Compound & Symmetry & Case & Theory & Remark & Result \\
\hline
excess nitrogen atom in a-W$_{36}$Si$_{14}$N$_{50}$ & - & in one cell, at the most stable site, with nearby atoms Si 1.69, W 1.87, W 2.17 Å away, without zero-point energy & r²SCAN & not checked against measurements; a learned potential made the glass & energy change per atom on dissolving from N$_2$ gas into the most stable site -1.46 eV \\
silicon carbide & F$\bar{4}$3m, cubic & tin on the silicon sublattice at the Si-core Lomer dislocation, Burgers vector 1/2⟨110⟩, line along ⟨110⟩, glide plane (001), core structure: 5/7 ring, one defect per 12.3 Å of line & HSE06 on r²SCAN geometries & not checked against measurements; the crystal between the cell's cores is strongly sheared & thermodynamically stable defect charge state at the core, midgap Fermi level 0.00 e; equilibrium charge state q in the bulk for E$_F$ = E$_{VBM}$ + E$_g$/2 0.00 e \\